r²SCAN+rVV10 with HSE06 band edges predicts that a trigonal MgI2(0001)/rhombohedral ZnGeO3(0001) junction has an Ev(film) - Ev(substrate) of 0.44 eV and an Ec(film) - Ec(substrate) of 0.12 eV.